Formula	Space group	Method	Largest sphere-integrated spin magnetisation [μB]
FrYbTe$_2$	R$\bar{3}$m, no. 166	r²SCAN+rVV10	0.55